Calculated properties

We ran r²SCAN on Y$_4$TiSi$_2$O$_9$F$_6$ in Cmcm (at 300 K) and found that its lattice thermal conductivity along the a axis is 4.4 W m-1 K-1, its κ$_L$,b is 3.9 W m-1 K-1 and its phonon thermal conductivity parallel to c is 5.0 W m-1 K-1.